With ωB97X-D3(BJ), we obtain for the reactant complex of the gas-phase ligand exchange Ga(CH3)3 + Si(CH3)3(N(CH3)2) → Ga(N(CH3)2)(CH3)2 + Si(CH3)4 (2S+1 = 1) a Ga-C distance (bond that the reaction breaks) of 2.00 Å, a Ga-C Mayer bond order (bond that the reaction breaks) of 1.02, a Si-N distance (bond that the reaction breaks) of 1.80 Å, a Si-N Mayer bond order (bond that the reaction breaks) of 0.86, a Ga-N distance (bond that the reaction forms) of 2.18 Å and a Ga-N Mayer bond order (bond that the reaction forms) of 0.33.
Calculations on a ligand-exchange intermediate for Ga(C2H5)3(g) + In(CH3)3(g) → Ga(C2H5)2(CH3)(g) + In(C2H5)(CH3)2(g) (off-path singlet with both the original and the newly formed bonds) with ωB97X-D3(BJ) yield a Ga-C distance (bond that the reaction breaks) of 2.13 Å, a Ga-C Mayer bond order (bond that the reaction breaks) of 0.65, a In-C distance (bond that the reaction breaks) of 2.32 Å, a In-C Mayer bond order (bond that the reaction breaks) of 0.57, a Ga-C distance (bond that the reaction forms) of 2.26 Å and a Ga-C Mayer bond order (bond that the reaction forms) of 0.52.